Calculations on Si8C7Ge [Pm] with r²SCAN yield a distance from germanium to the closest atom in its first coordination shell of 2.182 angstrom and a largest Ge–ligand distance in the first coordination shell of 2.226 angstrom.
With PBEsol, we obtain for GeSiO2S2 [C2] a distance from germanium to the closest atom in its first coordination shell of 1.749 angstrom and a largest Ge–ligand distance in the first coordination shell of 2.232 angstrom.